Formula; Case; Functional; Remark; Result
CaZrO3 (perovskite); (111) film at +2% biaxial strain, space group P21/c, pseudocubic axes a ≤ b ≤ c, single domain at 0 K and fixed strain; DFT (PBEsol); not checked against measurements; "orientationally averaged static dielectric constant 47.7; static k value in the film thickness direction 47.4; static dielectric constant along a 33.6; b-axis static k value 33.6; static permittivity parallel to the c axis 75.9"
P21/c ZrO2 with 6.25% of the cations replaced by Ba and 6.25% by Mo; stress-free, one quasi-random Zr28Ba2Mo2O64 cell; DFT (PBEsol); -; "direction-averaged clamped-strain static permittivity 25.7; smallest principal static relative permittivity, strain-clamped 20.8; second-largest principal static permittivity at constant strain 27.0; maximum principal value of the clamped static dielectric tensor (constant strain) 29.1"